Computed values

When monoclinic Al4SiO8 in C2/m is calculated with DFT (r2SCAN), the theoretical smallest direct gap is 5.58 eV. Experiment gives Al4SiO8 (mullite, Pbam) a band gap of 7.7 eV (single crystal, 2:1-mullite).

We ran r2SCAN+rVV10 on the (20-1) monoclinic trifluoroamine oxide surface in P2_1/c and found that its surface energy is 0.10 J/m2.

We ran DFT (PBEsol) on K2SnNb3O9 in P3m1 and found that its atomic volume is 12.9 Å3/atom.

We ran r2SCAN+rVV10 on the (110) facet of cubic (BF3)(PF3) in P2_13 and found that its surface energy is 0.03 J/m2.

When monoclinic sodium cuprate(III) in C2/m is calculated with r2SCAN+U, the bulk modulus B is 73 GPa.

We ran DFT (r2SCAN) on monoclinic Ba3CaAlO4(AsO4) in Pc and found that its atomic volume is 15.9 Å3/atom.

When hexagonal Ca2C12HF in P-6m2 is calculated with DFT (r2SCAN), the ρ is 2.49 g/cm³, the E_compound − E_competing phases is 75 meV/atom, the cohesive energy (E_coh) is 6.60 eV atom⁻¹ and the DOS at the Fermi level is 0.18 per eV per atom.

We ran hybrid DFT (HSE06) on orthorhombic CsGa3Sb4 in C222 and found that its theoretical band gap is 1.02 eV.

We ran Boltzmann equation in r2SCAN on trigonal Ba4Y3AgAl4O15 in P3m1 (temperature: 300) and found that its directionally averaged lattice thermal conductivity κL at 300 K from the r2SCAN phonon BTE is 1.06 W/mK, its lowest directional κL at 300 K (r2SCAN, phonon BTE) is 0.90 W/mK, its r2SCAN Boltzmann-transport lattice thermal conductivity anisotropy (highest/lowest direction) at 300 K is 1.55, its mode-averaged phonon linewidth normalized by frequency at 300 K with the r2SCAN meta-GGA is 4.6 % and its r2SCAN coherence fraction κC/(κP + κC) at 300 K is 58 %.

When rhombohedral GaRh3O6 in R3 (temperature: 900, bands: hse06, carriers: electrons, doping: 19) is calculated with AMSET without the carriers' screening of phonons (r2SCAN's bands fitted to HSE06's, with spin-orbit coupling), the S (AMSET, ne = 10¹⁹ cm⁻³, T = 900 K) is -640 uV/K, the maximum n-type power factor at 900 K (AMSET) is 20.6 μW/(cm K²), the peak n-type thermoelectric power factor S²σ at 900 K along the most favorable axis, from AMSET is 21.5 μW/(cm K²), the ratio of the maximum n-type power factor along the best axis to the worst-axis power factor at the same carrier concentration (AMSET, 900 K) is 1.1 and the maximum n-type thermoelectric figure of merit at 900 K for an assumed κL is 1.28.

We ran r2SCAN+U on monoclinic Co2Ga2TiO8 in C2/m and found that its bulk modulus B is 179 GPa.

When orthorhombic HgGeSe3 in P222_1 (wavelength: 980, thickness: 1500, diameter: 20, bias: 2, gap: HSE06, bands: hse06, shift: -0.5) is calculated with AMSET (on HSE06's bands) (remark: with an input set by hand), the electron mobility (μe) in the PD is 118.2 cm²/Vs and the hole mobility in the photodiode is 7.9 cm²/Vs.